KRhP [No. 129] (compare: mixture) was studied in GGA-PBE, where its DFT-PBE atomic volume equals 27.31 Å^3/atom and its formation energy ΔEf at the Perdew–Burke–Ernzerhof level equals -0.647 eV/atom.
Within GGA-PBE, LiAl(CO3)2 [No. 148] (compare: mixture) is found to have a DFT-PBE atomic volume of 9.07 Å^3/atom and a formation energy ΔEf at the Perdew–Burke–Ernzerhof level of -1.925 eV/atom.